## Cd1 Fe3 (space group Cmmm)
DFT-PBEsol results
max. Γ phonon freq. (computed cell): 284.3 cm-1

## Cu2 In2 S1 Se2 Te1 (space group C2)
DFT-r2SCAN results
max. Γ phonon freq. (computed cell): 288.2 cm-1
mixing energy relative to Cu2In2SSe3 and Cu2In2STe3 in the C2 structure: 5.128 meV/atom

## cubic inverse perovskite Ca3SiO
DFT-HSE06 results
max. Γ phonon freq. (computed cell): 394.2 cm-1

## Hf2 S1 Se2 Te1 (space group Pm)
r2SCAN+D3(BJ) results
max. Γ phonon freq. (computed cell): 290.8 cm-1
mixing energy relative to HfSeTe and HfSeS in the P3m1 structure: 8.186 meV/atom